DFT results

## adsorbate-free Mo (110) facet, surface Mo atom (bonded to 10 Mo, and to C of the adsorbate; level with the adsorbate-free surface's top heavy atom) beside the adsorbed product of the step C5H5* → C5H4* + H* (earlier: Cp is adsorbed alone), coverage 0.89 per nm²
PBEsol ΔSCF on r²SCAN+rVV10 geometries results
remark: its lab check passed, but had no case like this; the product may have lower forms
Mo 3d5/2 binding energy (referenced to the Fermi level, calibrated to one measured line): 227.66 eV
binding energy offset of the molybdenum 3d5/2 photoemission peak from the substrate's own peak: -0.24 eV